[SevenNet-0 (machine-learned potential)] manganese zinc silicide MnZnSi in P4/nmm, #129 (remark: not the ground state): formation energy = -0.10 eV per atom
[PET-OMat-S (machine-learned potential)] zinc copper germanide Zn₂Cu₃Ge in R3̄m, #166: formation energy = 0.03 eV per atom
[MS2] AlGaPBi in Cc, #9 (remark: doubtful: it includes the strain energy of another functional's geometry): formation energy = -0.21 eV per atom
[GGA-PBEsol] Cd2AuAg in Fm-3m: formation energy = -0.15 eV per atom